aminated monoclinic HfO₂(001) slab with 3.8 NH₂ and 3.8 OH per nm², both in bridge sites, surface Hf atom (bonded to 5 O and N, and to O of the adsorbate; 1.1 Å below the adsorbate-free surface's top heavy atom) beside intact adsorbed O3, coverage = 0.95/nm2; HSE06 ΔSCF on r2SCAN+rVV10 geometries (remark: its lab check passed, but had no case like this; the surface is metastable, as it has a lower form; at best metastable, as a reacted form is lower; a bond of the surface opens; less sure for a transition metal in a compound); XPS chemical shift of Hf 4f7/2 from the substrate component -0.22 eV